## 4H-SiC (space group P6$_3$mc), F interstitial complexed with Al substituting for Si, Si_h site, net magnetic moment 0 μB at q = 0 and 1 μB at q = -1, not the lowest-energy form but a metastable one at q = 0
hybrid DFT (HSE06) results
remark: one charge is never the lowest (negative U)
charge-state transition level (0/-1) referenced to the VBM: 1.96 eV
charge-state transition level (0/-1) under the CBM: 1.18 eV

## 2% biaxially compressed free-standing ML 2H-WSe$_2$ containing one Ta_W defect
r2SCAN+rVV10 + spin-orbit coupling results
remark: depends on the cell's size; a carrier spreads over the cell; such values missed their lab check
charge-state transition level (0/-1) referenced to the VBM: 0.42 eV
charge-state transition level (0/-1) under the CBM: 1.00 eV
(0/-1) transition level referenced to vacuum: -4.61 eV

## isolated Mo atom dissolved in bond-switching-generated amorphous SiO$_2$ of standard density, most stable site in each amorphous cell, cell-averaged
DFT (r2SCAN) results
remark: not checked against measurements; the glass is a bond-switching model
charge-state transition level (+2/+1) referenced to the VBM: 2.35 eV
charge-state transition level (+1/0) referenced to the VBM: 3.74 eV

## HfZrO4 (space group P-1), Si on O's site, an ordered alloy, on the 2i site with 1 Hf + 2 Zr + 1 O neighbours at a mean 2.20 Å
DD-RSH-CAM results
remark: the carriers may be the host's own; a charge may not be stable
charge-state transition level (-2/-3) referenced to the VBM: 6.03 eV
charge-state transition level (-2/-3) under the CBM: 0.50 eV

## wurtzite BeO (space group P63mc), interstitial Pd
hybrid DFT (HSE06) results
remark: a lower state may be missing; less sure for a partly filled d or f shell; the host's gap may be too narrow; this method missed its lab check
charge-state transition level (+4/+3) referenced to the VBM: 0.87 eV
charge-state transition level (+4/+3) under the CBM: 8.70 eV
charge-state transition level (+3/+2) referenced to the VBM: 1.49 eV
charge-state transition level (+3/+2) under the CBM: 8.07 eV
charge-state transition level (+2/+1) referenced to the VBM: 2.53 eV
charge-state transition level (+2/+1) under the CBM: 7.03 eV

## orthorhombic GeSe, Sb substituting for Se
DD-RSH-CAM results
remark: may be too deep; a charge may not be stable; a less sure level; this method missed its lab check
charge-state transition level (+1/0) referenced to the VBM: 0.03 eV
charge-state transition level (+1/0) under the CBM: 1.28 eV

## sapphire (Al$_2$O$_3$), In substituting for Al, ground-state configuration in each charge state
HSEsol results
remark: not checked against measurements
charge-state transition level (+1/0) referenced to the VBM: 0.21 eV
pressure coefficient of ε(+1/0) − E$_V$: -6 meV/GPa
∂(E$_{CBM}$ − ε(+1/0))/∂P: 56 meV/GPa

## CdTe, W substituting for Cd, ground-state configuration in each charge state
DD-r2SCAN results
remark: not checked against measurements
charge-state transition level (+2/+1) referenced to the VBM: 0.86 eV
pressure coefficient of ε(+2/+1) − E$_V$: -60 meV/GPa
∂(E$_{CBM}$ − ε(+2/+1))/∂P: 144 meV/GPa

## orthorhombic Si$_2$CN$_4$ (space group Aea2), Ir substituting for C
r2SCAN with HSE06 band edges results
remark: spin-orbit coupling matters here, and is left out; less sure for a partly filled d or f shell; a charge may not be stable; an unsure finite-size correction; the carriers may be the host's own; the host's gap may be too narrow
charge-state transition level (-2/-4) referenced to the VBM: 5.50 eV
charge-state transition level (-2/-4) under the CBM: 0.27 eV

## beta-Si3N4 (space group P63/m), C on N's site next to interstitial H, on the N site with 3 Si neighbours at a mean 1.73 Å, net spin 0 μB at charge +2 and 1 μB at charge +1, in a metastable form at charge +1
hybrid DFT (HSE06) results
remark: one charge is never the lowest (negative U); the pair isn't bound at some charges
charge-state transition level (+2/+1) referenced to the VBM: 0.43 eV
charge-state transition level (+2/+1) under the CBM: 5.34 eV

## α-quartz SiO$_2$ (space group P3$_2$21), Sn substituting for Si complexed with S substituting for O, total spin moment of 0 μB in the +2 charge state and 1 μB in the +1 charge state, with a metastable structure in the +1 charge state
DFT (r2SCAN) results
remark: it has rearranged away from the named sites; one charge is never the lowest (negative U); this method missed its lab check
charge-state transition level (+2/+1) referenced to the VBM: 1.16 eV
charge-state transition level (+2/+1) under the CBM: 5.45 eV

## Cu2O (space group Pn-3m), interstitial H, net spin 0 μB at charge +1 and 1 μB at charge 0, in a metastable form at charge +1
HISS results
remark: this method missed its lab check
charge-state transition level (+1/0) referenced to the VBM: 0.52 eV
charge-state transition level (+1/0) under the CBM: 2.34 eV

## ceria (CeO$_2$) (space group Fm-3m), K interstitial
r2SCAN with HSE06 band edges + a polaron self-interaction correction results
remark: r2SCAN misplaces the host's 4f levels; a lower state may be missing; the host's gap may be too narrow
charge-state transition level (+1/0) referenced to the VBM: 3.20 eV
charge-state transition level (+1/0) under the CBM: 0.42 eV

## normal spinel Al$_2$MgO$_4$, Ru interstitial
hybrid DFT (HSE06) results
remark: a lower state may be missing; the guest may have taken a host atom's site; less sure for a partly filled d or f shell; the host's gap may be too narrow; this method missed its lab check
charge-state transition level (+4/+3) referenced to the VBM: 1.33 eV
charge-state transition level (+4/+3) under the CBM: 5.85 eV

## Si, substitutional Sb atom complexed with a substitutional Pt atom, ground-state configuration in each charge state
hybrid DFT (HSE06) results
remark: the spin is unsure
charge-state transition level (+1/0) referenced to the VBM: 0.58 eV
pressure coefficient of ε(+1/0) − E$_V$: 3 meV/GPa
∂(E$_{CBM}$ − ε(+1/0))/∂P: -21 meV/GPa

## rutile GeO$_2$, Pt interstitial
r2SCAN with HSE06 band edges results
remark: a lower state may be missing; spin-orbit coupling matters here, and is left out; less sure for a partly filled d or f shell; a charge may not be stable; the host's gap may be too narrow
charge-state transition level (+2/+1) referenced to the VBM: 2.92 eV
charge-state transition level (+2/+1) under the CBM: 0.83 eV
charge-state transition level (+1/0) referenced to the VBM: 2.93 eV
charge-state transition level (+1/0) under the CBM: 0.83 eV

## monoclinic ZrO$_2$ (space group P2$_1$/c), Tc substituting for Zr, total spin moment of 2 μB in the -3 charge state and 1 μB in the -4 charge state, with a metastable structure in the -4 charge state
HISS results
remark: one charge is never the lowest (negative U); the spin is unsure; one charge would lose its carrier to a band; this method missed its lab check
charge-state transition level (-3/-4) referenced to the VBM: 6.22 eV
charge-state transition level (-3/-4) under the CBM: -0.08 eV

## wurtzite ZnO (space group P63mc), Pb on Zn's site, in its lowest form at each charge
DFT (r2SCAN) results
remark: not checked against measurements
charge-state transition level (+1/0) referenced to the VBM: 0.50 eV
pressure coefficient of ε(+1/0) − E$_V$: -4 meV/GPa
∂(E$_{CBM}$ − ε(+1/0))/∂P: 14 meV/GPa

## zinc-blende GaAs (space group F-43m), vanadium (V, which isn't a vacancy) on Ga's site, in its lowest form at each charge
hybrid DFT (HSE06) results
charge-state transition level (0/-1) referenced to the VBM: 1.20 eV
pressure coefficient of ε(0/-1) − E$_V$: 16 meV/GPa
∂(E$_{CBM}$ − ε(0/-1))/∂P: 101 meV/GPa

## C (space group Fd-3m), Al on C's site next to a vacancy of C, net spin 2 μB at charge -1 and 1 μB at charge -2
DFT (r2SCAN) results
remark: this method missed its lab check
charge-state transition level (-1/-2) referenced to the VBM: 2.41 eV
charge-state transition level (-1/-2) under the CBM: 1.95 eV

## cubic BAs (space group F-43m), vacancy on the B sublattice complexed with C substituting for As, ground-state configuration in each charge state
hybrid DFT (HSE06) results
remark: the spin is unsure; not checked against measurements
charge-state transition level (0/-1) referenced to the VBM: 0.62 eV
pressure coefficient of ε(0/-1) − E$_V$: 2 meV/GPa
∂(E$_{CBM}$ − ε(0/-1))/∂P: -8 meV/GPa

## cubic ordered Mg$_{0.125}$Zn$_{0.875}$Se (space group F-43m), Ta substituting for Mg, ordered alloy
hybrid DFT (HSE06) results
remark: spin-orbit coupling matters here, and is left out; less sure for a partly filled d or f shell; the host's gap may be too narrow
charge-state transition level (+3/+2) referenced to the VBM: 0.47 eV
charge-state transition level (+3/+2) under the CBM: 2.02 eV
charge-state transition level (+2/+1) referenced to the VBM: 0.98 eV
charge-state transition level (+2/+1) under the CBM: 1.52 eV

## beta-Ga$_2$O$_3$ (space group C2/m), Au substituting for Ga, Ga site with O coordination number 6 and average bond distance 2.00 Å, supercell moment 1 μB for charge +1, 0 μB for charge 0
HISS results
remark: this method missed its lab check
charge-state transition level (+1/0) referenced to the VBM: 2.42 eV
charge-state transition level (+1/0) under the CBM: 2.97 eV

## galena (PbS), Zr substituting for Pb
r2SCAN+rVV10 with HSE06 band edges + a hydrogenic model with r2SCAN's band mass results
remark: spin-orbit coupling matters here, and is left out; less sure for a partly filled d or f shell; this method missed its lab check
charge-state transition level (+2/+1) referenced to the VBM: 0.80 eV
charge-state transition level (+2/+1) under the CBM: 0.00 eV
charge-state transition level (+1/0) referenced to the VBM: 0.80 eV
charge-state transition level (+1/0) under the CBM: 0.00 eV

## zircon-type ZrSiO$_4$, N substituting for O, total spin moment of 1 μB in the 0 charge state and 0 μB in the -1 charge state
DFT (r2SCAN) results
remark: this method missed its lab check
charge-state transition level (0/-1) referenced to the VBM: 1.69 eV
charge-state transition level (0/-1) under the CBM: 3.54 eV

## stibnite Sb2S3 (space group Pnma), interstitial Ni
G0W0@r2SCAN + r2SCAN+rVV10 relaxation energies results
remark: a lower state may be missing; less sure for a partly filled d or f shell; not converged with the cell's size; not checked against measurements
charge-state transition level (+1/0) referenced to the VBM: 1.05 eV

## anosovite-type Ta$_3$N$_5$, Pd substituting for Ta, Wyckoff position 4c, coordinated by 6 N at an average distance of 2.08 Å
hybrid DFT (HSE06) results
remark: less sure for a partly filled d or f shell
charge-state transition level (+3/+2) referenced to the VBM: 1.41 eV
charge-state transition level (+3/+2) under the CBM: 0.86 eV
charge-state transition level (+2/-2) referenced to the VBM: 1.41 eV
charge-state transition level (+2/-2) under the CBM: 0.86 eV

## Ge4SeS3 (space group P-1), Si on Ge's site, an ordered alloy, on the 2i site with 3 S neighbours at a mean 2.44 Å
hybrid DFT (HSE06) results
remark: a charge may not be stable
charge-state transition level (+2/+1) referenced to the VBM: 0.00 eV
charge-state transition level (+2/+1) under the CBM: 1.63 eV
charge-state transition level (+1/0) referenced to the VBM: 0.09 eV
charge-state transition level (+1/0) under the CBM: 1.54 eV

## monoclinic HfO$_2$ (space group P2$_1$/c), F substituting for O complexed with Ba substituting for Hf, O site with Hf coordination number 3 and average bond distance 2.08 Å, supercell moment 1 μB for charge -2, 0 μB for charge -3
HISS results
remark: it has rearranged away from the named sites; one charge is never the lowest (negative U); this method missed its lab check
charge-state transition level (-2/-3) referenced to the VBM: 6.31 eV
charge-state transition level (-2/-3) under the CBM: 0.27 eV

## YAG (Al$_5$Y$_3$O$_{12}$) (space group Ia-3d), Ce substituting for Y
r2SCAN with HSE06 band edges results
remark: less sure for a partly filled d or f shell; the carriers may be the host's own; a charge may not be stable; the host's gap may be too narrow; not checked against measurements
charge-state transition level (0/-1) referenced to the VBM: 6.08 eV
charge-state transition level (0/-1) under the CBM: 0.17 eV

## rhombohedral TiBaO$_3$, Li substituting for Ba
r2SCAN with HSE06 band edges results
remark: the host's gap is unsure; the carriers probably lie mostly on the host's atoms; this method missed its lab check
charge-state transition level (+3/+2) referenced to the VBM: 0.47 eV
charge-state transition level (+3/+2) under the CBM: 3.49 eV
charge-state transition level (+2/-1) referenced to the VBM: 0.74 eV
charge-state transition level (+2/-1) under the CBM: 3.21 eV

## A-La$_2$O$_3$, Sb substituting for La, total spin moment of 0 μB in the +2 charge state and 1 μB in the +1 charge state, with a metastable structure in the +2 charge state
HISS results
remark: one charge is never the lowest (negative U); this method missed its lab check
charge-state transition level (+2/+1) referenced to the VBM: 2.43 eV
charge-state transition level (+2/+1) under the CBM: 3.47 eV